α-quartz SiO2 in P3221, Au on Si's site, charge 0, spin 1/2, about C1 symmetry, nucleus: O with 2 Si at 1.61 to 1.63 Å, 2.46 Å from the atom with the most spin by HSE → isotropic part of the ¹⁷O hyperfine tensor -0.32 MHz, ¹⁷O dipolar hyperfine coupling T (A∥ = a_iso + 2T) -6.80 MHz, nuclear quadrupole coupling constant of ¹⁷O -4.76 MHz, EFG asymmetry (Vxx − Vyy)/Vzz 0.48, spin density integrated over the atom's Voronoi cell 0.036 electrons, site-projected net spin of p character (PAW sphere) 0.033 electrons